wurtzite-structure ZnO with 8.33% of its cation sites occupied by Cd, (0001) film at +3% biaxial strain, one quasi-random Zn44Cd4O48 cell by r²SCAN+rVV10 (remark: not checked against measurements) -> κ⊥ (static, perpendicular to c, fixed strain) 9.62, c-axis static dielectric constant, strain-clamped 10.85
wurtzite-structure ZnS with 50% of its cation sites occupied by Cd, stress-free, one quasi-random Zn24Cd24S48 cell by r2SCAN meta-GGA (remark: not checked against measurements) -> κ⊥ (static, perpendicular to c, fixed strain) 8.69, c-axis static dielectric constant, strain-clamped 9.23, ε∞ (E ⊥ c) 5.40, ε∞ parallel to c 5.50
Ca-Hf co-doped wurtzite Al₀.₆₇Sc₀.₃₃N with 4.17% Ca and 4.17% Hf on the cation sites, stress-free, one quasi-random Al28Sc16Hf2Ca2N48 cell by HSE06 hybrid DFT -> κ⊥ (static, perpendicular to c, fixed strain) 9.58, c-axis static dielectric constant, strain-clamped 13.36
Zn-Zr co-doped wurtzite GaN with 8.33% Zn and 8.33% Zr on the cation sites, (0001) film at +2% biaxial strain, one quasi-random Ga40Zn4Zr4N48 cell by r2SCAN meta-GGA (remark: not checked against measurements) -> κ⊥ (static, perpendicular to c, fixed strain) 11.14, c-axis static dielectric constant, strain-clamped 13.85
Mg-Hf co-doped wurtzite GaN with 16.7% Mg and 16.7% Hf on the cation sites, (0001) film at 0% biaxial strain, one quasi-random Ga32Mg8Hf8N48 cell by DFT-LDA (remark: not checked against measurements) -> κ⊥ (static, perpendicular to c, fixed strain) 10.47, c-axis static dielectric constant, strain-clamped 12.75
w-AlN with 25% of the cation sites occupied by Mg and 25% by Hf (dopants filling adjacent c-planes in sequence), stress-free, Al24Mg12Hf12N48 cell by DFT-LDA -> κ⊥ (static, perpendicular to c, fixed strain) 9.82, c-axis static dielectric constant, strain-clamped 10.94
Li-Ti co-doped wurtzite GaN with 8.33% Li and 16.7% Ti on the cation sites, stress-free, one quasi-random Ga36Ti8Li4N48 cell by DFT (PBEsol) (remark: not checked against measurements) -> κ⊥ (static, perpendicular to c, fixed strain) 11.75, c-axis static dielectric constant, strain-clamped 13.36
wurtzite-type AlN containing 2.08 at.% substitutional arsenic on an anion basis, stress-free, Al48N47As cell by DFT (PBEsol) -> κ⊥ (static, perpendicular to c, fixed strain) 8.50, c-axis static dielectric constant, strain-clamped 10.25
Be-Hf co-doped wurtzite GaN with 8.33% Be and 8.33% Hf on the cation sites, stress-free, one quasi-random Ga40Be4Hf4N48 cell by DFT (PBEsol) (remark: not checked against measurements) -> κ⊥ (static, perpendicular to c, fixed strain) 10.72, c-axis static dielectric constant, strain-clamped 12.55